DFT results

GGA-PBEsol predicts that rutile TiO2 with 1 B for Ti and 1 interstitial H in 8 formula units (lowest arrangement found, stress-free, space group P1, the ideal rutile cell's axes a ≤ b, single domain at 0 K and fixed strain) (remark: the same calculation in r2SCAN+rVV10 missed its lab check; the cell is polar, so this may be a frozen ferroelectric's response; undoped rutile TiO2 comes out much too soft) has a lowest principal static dielectric constant of 65.1, a second-largest eigenvalue of the total (electronic + ionic) dielectric tensor of 69.7 and a highest principal value of the static permittivity tensor of 118.
r²SCAN+rVV10 with PBEsol's Born charges and ε∞ predicts that the RP-type layered perovskite Ca2TiO4 ((001) film at -2% biaxial strain, space group Pbca, the ideal Ruddlesden-Popper cell's axes a ≤ b, single domain at 0 K and fixed strain) (remark: this method missed its lab check) has a lowest principal static dielectric constant of 19.2, a second-largest eigenvalue of the total (electronic + ionic) dielectric tensor of 57.1 and a highest principal value of the static permittivity tensor of 78.9.